Task: estimate the r²SCAN result for rhombohedral Y2PtS in R-3m.
Answer: Im ε_inter at ħω = 0.5 eV 35, Im ε_inter at ħω = 0.75 eV 25, Im ε_inter at ħω = 1 eV 15, Im ε_inter at ħω = 1.25 eV 11, Im ε_inter at ħω = 1.5 eV 9.6 and Im ε_inter at ħω = 2 eV 6.1

Task: estimate the r²SCAN result for tetragonal Au9Zn4 in I4/m.
Answer: Drude plasma energy ħΩ_p 7.49 eV, square root of the mean-square Fermi velocity 11.2 ×10⁵ m/s, figure of merit ρ_0λ 10.3 ×10⁻¹⁶ Ω m², lowest free-carrier plasma energy 7.29 eV, max. plasma freq. 7.87 eV and ρ_0λ along the best axis 9.32 ×10⁻¹⁶ Ω m²

Q: What does r²SCAN give for hollandite KIr4O8 in C2/m?
A: The DOS at the Fermi level (SOC included) is 0.49 per eV per atom and the cohesive energy per atom with spin-orbit coupling (SOC) is 4.79 eV/atom.

Task: estimate the r2SCAN+rVV10 result for olivine-type Mn2GeTe4.
Answer: Ge–Te nearest-neighbor distance 2.59 angstrom and Mn–Te nearest-neighbor distance 2.80 angstrom

Task: estimate the r²SCAN result for monoclinic SrPtAuSb2 in P21/m.
Answer: N_4d(E_F) of Sr in states/(eV·Sr atom) 0.16, N_5d(E_F) of Pt in states/(eV·Pt atom) 0.21, N_5d(E_F) of Au in states/(eV·Au atom) 0.080, N_5s(E_F) of Sb in states/(eV·Sb atom) 0.031 and N_5p(E_F) of Sb in states/(eV·Sb atom) 0.33

Task: estimate the r2SCAN+rVV10 result for triclinic C10H13NOS in P-1.
Answer: rigidity modulus 5.1 GPa, modulus of elasticity in tension 13.2 GPa, negative ratio of transverse to axial strain 0.30, mass density 1.34 g/cc, B 10.5 GPa and universal anisotropy 5.0

Task: estimate the r²SCAN result for orthorhombic LaPr2SmO4Se3 in Amm2.
Answer: hole effective mass along [010] 0.44 m_e, hole eff. mass (a direction) 1.2 m_e and c-axis hole mass m_h,c 3.3 m_e

Q: What does r²SCAN give for La2Pd3GaSi4 in P-4m2?
A: The magnitude of e²qQ/h at the Ga site is 23.2 MHz and the highest NQR transition frequency for Ga is 11.6 MHz.

Q: What does r²SCAN give for the 119Sn Mössbauer spectrum of TiAgSn in P63/mmc?
A: The δ_IS (Sn, rel. to CaSnO3 or SnO2) is 1.65 mm/s, the Sn quadrupole splitting is -0.82 mm/s, the principal component of the electric field gradient at the tin site is 9.83 ×10²¹ V/m² and the tin electric field gradient (EFG) asymmetry parameter is 0.14.

Q: What does r2SCAN+rVV10 give for triclinic C20H32Ag2N6O6P2 in P-1?
A: The O–H nearest-neighbor distance is 0.98 angstrom, the C–H nearest-neighbor distance is 1.08 angstrom, the C–O nearest-neighbor distance is 1.25 angstrom, the closest C–C contact distance is 1.39 angstrom, the C–N nearest-neighbor distance is 1.45 angstrom and the C–P nearest-neighbor distance is 1.85 angstrom.

Task: estimate the r2SCAN+rVV10 result for monoclinic C14H13N3O in P21.
Answer: volume per atom 9.3 Å^3/atom

Q: What does r2SCAN+rVV10 shifted to the HSE06 gap give for rhombohedral Ca2PI in R-3m?
A: The calculated offset of the absorption onset above the band gap is 0.33 eV, the optical absorption edge at 10 μm⁻¹ (direct transitions only) is 2.99 eV, the α_direct at λ = 589 nm is 0.00 per μm and the limiting efficiency of a 0.5-micrometre-thick solar cell based on the direct absorption spectrum is 7.6 %.

Q: What does r²SCAN give for tetragonal La2MgAu4Si3 in P-4m2?
A: The ρλ along the worst axis is 24.7 ×10⁻¹⁶ Ω m².

Q: What does r2SCAN+rVV10 give for AgMnTe3 in C2/c?
A: The D(E_F) is 0.41 per eV per atom.

Q: What does r²SCAN give for tetragonal MgHfZr2N in P4/mmm?
A: The R at λ = 450 nm is 50 %, the R at λ = 550 nm is 47 %, the R at λ = 633 nm is 51 % and the R at λ = 650 nm is 52 %.

Task: estimate the r²SCAN result for Fe3NiIr2 in Cmmm.
Answer: maximum sphere-projected spin moment 3.17 μB

Task: estimate the r2SCAN+rVV10 result for monoclinic CaCeI4 in P2/m.
Answer: volume per atom 41.4 Å^3/atom

Q: What does r²SCAN give for B8 BeTe?
A: The Re(ε) at 633 nm is 29 and the dielectric loss factor ε″ at 633 nm wavelength is 11.

Task: estimate the r²SCAN result for tetragonal Ti3Mn2Pt in P4/mmm.
Answer: ρλ along the worst axis 30.2 ×10⁻¹⁶ Ω m²

Task: estimate the r²SCAN result for orthorhombic Mn2CoSi in Pmmm.
Answer: N_3d(E_F) of Mn in states/(eV·Mn atom) 0.48, N_3d(E_F) of Co in states/(eV·Co atom) 0.26 and N_3p(E_F) of Si in states/(eV·Si atom) 0.12

Q: What does r2SCAN+U give for trigonal CsSrNpBr6 in P-31c?
A: The mean Cs Bader volume is 41.5 Å³, the mean Sr Bader volume is 19.8 Å³, the mean Np Bader volume is 22.5 Å³ and the mean Br Bader volume is 45.2 Å³.

Q: What does r²SCAN give for orthorhombic Zr3PdPt2In2Ga in Amm2?
A: The N_4d(E_F) of Zr in states/(eV·Zr atom) is 0.44, the N_4d(E_F) of Pd in states/(eV·Pd atom) is 0.075, the N_5d(E_F) of Pt in states/(eV·Pt atom) is 0.15, the N_5s(E_F) of In in states/(eV·In atom) is 0.015, the N_5p(E_F) of In in states/(eV·In atom) is 0.10 and the N_4s(E_F) of Ga in states/(eV·Ga atom) is 0.015.

Q: What does r2SCAN+rVV10 give for monoclinic Ca3AuSb in P21/m?
A: The DOS at the Fermi level (SOC included) is 0.37 per eV per atom.

Q: What does r²SCAN give for ScAu6In in C2/m?
A: The principal component of the electric field gradient at the scandium site is -1.06 ×10²¹ V/m², the scandium electric field gradient (EFG) asymmetry parameter is 0.79, the magnitude of e²qQ/h at the Sc site is 5.63 MHz, the highest NQR transition frequency for Sc is 1.13 MHz, the principal component of the electric field gradient at the indium site is -4.48 ×10²¹ V/m² and the indium electric field gradient (EFG) asymmetry parameter is 0.96.